Simulation summary

Task: estimate the HSE06-D3(BJ)//r²SCAN+rVV10 result for the reaction N-H* + SiMe3(NHSiMe3) → N-SiMe3* + SiMe3(NH2) (SiMe3(NHSiMe3) = hexamethyldisilazane) on a-Si3N4 with an areal density of 4.3 per nm² for NH2 and 4.3 per nm² for NH (1.16 nm² cell) (remark: not checked against measurements; its edge-sharing tetrahedra may be unusually reactive; one patch of a glass that a learned potential made; the slab has a lower form).
Answer: E(adsorbed products) − E(separated reactants) -1.23 eV, reaction energy from the separated reactants to the separated products -0.30 eV and energy required to desorb the gaseous product 0.93 eV

Task: estimate the r²SCAN+rVV10 result for the reaction Hf(OtBu)4 → C16H35HfO4* + H* (by C-H scission; Hf(OtBu)4 = tetrakis(tert-butoxo)hafnium) at a full inhibitor layer of pyridine (bound by pyridine → C5H4N* + ½ H2; 4.7 per nm²) on bare W(110) surface (1.48 nm² cell) (remark: the inhibitors move aside, over an unknown barrier).
Answer: C–H distance between the reacting atoms in the transition state 1.65 Å, H–W distance between the reacting atoms in the transition state 1.88 Å and C–W distance between the reacting atoms in the transition state 2.39 Å

Task: estimate the r²SCAN+rVV10//rev-vdW-DF2 result for HCOOH adsorbed on Ir(111) (remark: the same calculation in rev-vdW-DF2 missed its lab check on binding energies).
Answer: harmonic-oscillator adsorption free energy at 10 Pa, 200 °C 0.26 eV, harmonic-oscillator adsorption free energy at 10 Pa, 300 °C 0.51 eV and harmonic-oscillator adsorption free energy at 10 Pa, 400 °C 0.75 eV

Task: estimate the ωB97X-D3(BJ) result for the transition state of the gas-phase ligand exchange Rh(C2H4)2(acac) + AlH3 → RhH(C2H4)2 + AlH2(acac) (singlet path, step 2 of 2; acac: acetylacetonate).
Answer: absolute frequency of the imaginary mode 69 cm-1, additional inter-reactant Rh–Al bond distance 2.44 Å, MBO(Rh–Al) for the additional bond between reactants 1 and 2 0.48, additional inter-reactant Rh–H bond distance 1.75 Å, MBO(Rh–H) for the additional bond between reactants 1 and 2 0.36 and q_Hirshfeld (first reactant fragment) -0.05 e

Q: What does ωB97M-V/SMD//B3LYP-D4 give for the aqueous oxidation of the Ge-Ge bond of Ge(OH)3-GeH3 (a cluster model of germanium) by peracetic acid (3 further explicit waters, etchant at 1 mol/L, multistep oxidation) (remark: this method missed its lab check; the change with temperature is unreliable; ωB97M-V's barriers for Ge and SiGe are far above those from measured etch rates)?
A: The maximum Gibbs energy rise from the reactants or any minimum to a later transition state at 80 °C is 132.7 kJ/mol and the log10(k_Eyring/s⁻¹) per bond at 80 °C with 1 mol/L etchant is -6.8.

Task: estimate the r²SCAN+rVV10 result for the reaction Si2H6(g) → Si2H5* + H* (dissociative adsorption) at two neighbouring rebonded atoms at a step's foot (bare Si and bare Si) on otherwise H-covered Si(001)-2×1 with rebonded SB steps (4.73 nm² cell).
Answer: transition-state interatomic distance of the Si–Si bond made in the reaction 3.04 Å, d(H–Si) at the TS (bond formed) 2.10 Å, TS bond length of the Si–H bond that is cleaved 1.56 Å and lower bound on the imaginary vibrational wavenumber of the transition state 253 cm-1

Q: What does ωB97X-D3(BJ) give for the gas-phase conversion of BCl3 to BCl2OCH(CH3)2 via protonolysis by CH3CH(CH3)OH with release of HCl?
A: The molar reaction entropy ΔrS at T = 298 K and p = 1 bar is -19.3 J/(mol K) and the zero-point energy correction to the reaction enthalpy is -7.4 kJ/mol.

Task: estimate the PBEsol result for layered hexagonal (held flat) Al0.75Sc0.25N with Ga on 16.7% of the cation sites (clamped to the wurtzite phase's (0001) plane at -2% biaxial strain, one quasi-random Al28Sc12Ga8N48 cell) (remark: the same calculation in HSE06 missed its lab check).
Answer: calculated band gap (counting any defect levels) 1.93 eV

Q: What does r²SCAN + SOC give for Hg4Pt (space group Im-3m, cubic) (r2SCAN structure)?
A: The ρ₀λ product (constant mean free path approximation) is 40.7 ×10⁻¹⁶ Ω m².

Task: estimate the LAK result for F substituting for O in a stack of amorphous HfO2 sandwiched between W(110) electrodes, with 6.2 nm⁻² of excess O (1.6 Å from the electrode's outer plane at interface 1, at a site bonded to 1 Hf + 2 W, 8.8×10¹³ per cm²) (remark: one site in one model; not checked against measurements).
Answer: E_f at the electrode's EF (F2 and O2 molecule references) 0.46 eV

Task: estimate the r²SCAN with semicore states result for an In atom (bonded to 5 O at 2.06 to 2.24 Å) in amorphous In2O3 (defect-free, quenched sample 2) (remark: such values missed their lab check, which had only other elements; a learned potential made the glass).
Answer: QCC C_Q for In-115 200 MHz

Task: estimate the ωB97M-V/SMD//B3LYP-D4 result for the aqueous cleavage of the Si-Ge bond of SiH2F-GeH3 (a cluster model of SiGe) by F⁻ (3 further explicit waters, etchant at 1 mol/L, associative path) (remark: this method missed its lab check; no saddle was found, so a constrained structure stands in for it).
Answer: electronic energy of transition state 1 (silicon–fluorine bond formation) referenced to the infinitely separated reactants -24.5 kJ/mol

Task: estimate the r²SCAN on r²SCAN+rVV10 geometries result for one Xe atom in Si36N22C28H54 model of a-SiCN:H at 39 at% H (at one cell's lowest site, centred 2.79 Å from the nearest atom of the undisturbed glass, closest contact Xe to H 2.84 Å) (remark: not checked against measurements; the glass is a bond-switching model).
Answer: insertion energy (from the gas phase, negative when bound) -0.04 eV

Task: estimate the PBEsol result for rutile TiO2 with 1 Al for Ti and 1 Ta for Ti in 8 formula units (lowest arrangement found, (101) film clamped to the lattice of SnO2, space group P1, the ideal rutile cell's axes, single domain at 0 K and fixed strain) (remark: the same calculation in r2SCAN+rVV10 missed its lab check; for one orientation of the dopants; the cell is polar, so this may be a frozen ferroelectric's response; undoped rutile TiO2 comes out much too soft).
Answer: effective dielectric constant perpendicular to the film plane over a ±1 MV/cm field range 96.1, out-of-plane ΔP at 1 MV/cm (stiffer polarity) 6.84 μC/cm2 and out-of-plane energy storage density at 1 MV/cm (stiffer polarity) 3.34 J/cm³

Task: estimate the ωB97M-V/SMD//B3LYP-D4 with no outer waters result for aqueous [SnF2(OH)]⁻ (trigonal pyramidal, singlet).
Answer: WBO(Sn–F) 0.45 and Sn-OH bond order (Wiberg) 0.60

Task: estimate the r²SCAN+rVV10 result for polar orthorhombic Hf0.5Zr0.5O2 (space group 29) with cation-site Mg at 3.12% and compensating O vacancies on 1.56% of the O sublattice ((111) film at -1% biaxial strain, one quasi-random Zr16Hf15MgO63 cell, uniform polarization reversal with the polar and spacer layers swapping roles) (remark: this method missed its lab check; real films switch at far lower fields).
Answer: intrinsic coercive field for forward switching, from the steepest slope of the energy path 11.3 MV/cm and intrinsic Ec from the steepest slope of the path (backward) 8.9 MV/cm